- BaSrMg4 [F-43m], neutral vacant Ba site, cell size N_atoms = 24: r2SCAN+SOC mean density of states in a window of roughly ±0.4 eV centred on EF 0.789 states/eV per atom
- Hf2GaN [R-3m], Pb replacing Hf, 1/14 substitution: DFT-PBEsol mean density of states in a window of roughly ±0.4 eV centred on EF 0.361 states/eV per atom
- MgNbPd6 [P4/mmm], Mo substituting for Nb, 1 in 4: DFT-HSE06 (remark: doubtful) mean density of states in a window of roughly ±0.4 eV centred on EF 0.227 states/eV per atom
- W3SiO8 [C222]: DFT-PBEsol mean density of states in a window of roughly ±0.4 eV centred on EF 0.294 states/eV per atom, excess enthalpy over a mechanical mixture of I41/amd WO2 and I41/amd SiO2 78.42 meV/atom
- BaCaAu10 [Pmmm]: WC mean density of states in a window of roughly ±0.4 eV centred on EF 0.352 states/eV per atom
- Y2MnGa3 [P63/mmc]: r2SCAN+rVV10 mean density of states in a window of roughly ±0.4 eV centred on EF 0.547 states/eV per atom, spin polarisation near the Fermi level 7.10 %, largest local spin magnetic moment μ_spin 3.787 μB
- Y2CuCo3Ge4 [P-4m2]: DFT-PBEsol mean density of states in a window of roughly ±0.4 eV centred on EF 0.743 states/eV per atom, spin polarisation near the Fermi level -7.98 %, largest local spin magnetic moment μ_spin 0.634 μB
- Hf4ZnGa [P4/mcc], Si substituting for Ga, 1 in 4: DFT-HSE06 mean density of states in a window of roughly ±0.4 eV centred on EF 0.721 states/eV per atom
- AuCuIn4 [P4/mmm], neutral vacant Cu site, cell size N_atoms = 24: DFT-r2SCAN mean density of states in a window of roughly ±0.4 eV centred on EF 0.335 states/eV per atom
- AuCu3 [P63/mmc], neutral vacant Au site, cell size N_atoms = 24: PBEsol+D3(BJ) mean density of states in a window of roughly ±0.4 eV centred on EF 0.333 states/eV per atom
- Sc4CuC2Sb [P-6m2], neutral vacant Sc site (site 2 of 2), cell size N_atoms = 32: r2SCAN+SOC mean density of states in a window of roughly ±0.4 eV centred on EF 0.352 states/eV per atom
- Cu2HgSiSe2Te2 [Fmm2], neutral Hg-on-Si antisite, 32-atom cell: DFT-PBEsol mean density of states in a window of roughly ±0.4 eV centred on EF 0.317 states/eV per atom